First-principles data

1. GaP in P42/mnm, (100) surface, 13.3 Å film: HSE12s (remark: doubtful: it includes the strain energy of another functional's geometry) E_surf 0.6 J/m^2 [measured: GaP (F-43m): surface energy 2.6 J/m² (single crystal, (100) face, indentation bend fracture)]
2. In2Pd4SnSbBi2 in Cm: PBEsol formation energy per atom -0.4 eV/atom
3. CuAl2Se4 in I-42m, (101) surface, 4.8 Å film: SOGGA work function 5.8 eV
4. HfMn₁₆Ni₁₅ in Fm-3m: PBEsol average DOS within approximately ±0.4 eV of the Fermi level 0.819 states/eV per atom, spin polarization around the Fermi energy -38.29 %, max. atomic spin moment m_s 3.389 μ_B
5. CuHfRhZn in F-43m: LDA (remark: doubtful: it includes the strain energy of another functional's geometry) formation energy per atom -0.4 eV/atom
6. monoclinic AlNbO4 in C2/m, Sb substituting for Nb, 1 in 6: PBEsol calculated largest gap near E_F 3.438 eV, calculated electronic gap between occupied and empty levels 3.438 eV
7. Al₆FeRu in Pmn2₁: r²SCAN-L (remark: doubtful: it includes the strain energy of another functional's geometry) formation energy per atom -0.4 eV/atom
8. Ni₂O₈SrV₂ in R-3: r²SCAN calculated largest gap near E_F 2.288 eV, calculated electronic gap between occupied and empty levels 2.288 eV